Calculated properties

Calculations on zinc-blende SrO (F-43m) with B3PW91 (remark: doubtful) yield a K0 of 63 GPa. In the lab, SrO (halite, Fm-3m) shows a bulk modulus of 91 GPa (298 K, isothermal). With rVV10, we obtain for C₂H₄O₂SSe (Pc) (at 6 GPa) an orientationally averaged effective hole mass (harmonic average) of 1.145 m_e. With HSE06 hybrid DFT, we obtain for fergusonite GdNbO₄ a maximum atom-resolved spin moment of 6.843 Bohr magnetons. Calculations on ZrTiSe₂Te₂ (P3m1) (at 1.5 GPa) with r2SCAN+rVV10 yield a unit-cell parameter a of 3.749 angstrom, a c lattice constant of 12.60 angstrom, a ρ of 5.980 g/cm^3 and an avg. NN distance rNN of 2.683 angstrom. With DFT (PBEsol), we obtain for MgCdTe2 (Amm2) (+2% uniaxial strain along [010]) a strong-absorption onset (α = 10 μm⁻¹) of 2.438 eV, an optical reflectance for 589 nm light of 27.46 %, a refractive index at 589 nm of 3.187, an extinction coefficient at 589 nm of 0.207, a refractive index at 193 nm of 1.137 and an extinction coefficient at 193 nm of 2.411. Calculations on Kr (Fm3̄m) with HSE03 (remark: doubtful) yield an orientationally averaged effective hole mass (harmonic average) of 2.869 m_e. Calculations on PtNb₂S₆ (C2/m) (at 3 GPa) with r2SCAN+D3(BJ) yield a maximum first-shell Pt–neighbour separation r_max of 2.325 angstrom and a volumetric strain of -5.744 %. Calculations on TiPd₂CoSi₄ (Pm) with OFR2 yield a mean density of states in a window of roughly ±0.2 eV centred on EF of 0.432 states/eV per atom. Calculations on PbHg₃Te₄ (R3m) with LAK (remark: doubtful: it includes the strain energy of another functional's geometry) yield an enthalpy of formation of -0.1 eV atom⁻¹. Calculations on IrAsTe (Pca2₁) (-2.25% uniaxial strain along [010], other dimensions held) with HSE06 hybrid DFT yield a calculated VBM–CBM gap of 1.3 eV. With r2SCAN-L, we obtain for VMo₂TaS₈ (P3m1) (remark: doubtful: it includes the strain energy of another functional's geometry) an enthalpy of formation of -1.0 eV atom⁻¹. With rVV10, we obtain for Pt₂PdSe₆ (P3̄1m) (P-31m order with 67% unlike pairs) a calculated VBM–CBM gap of 0.0 eV.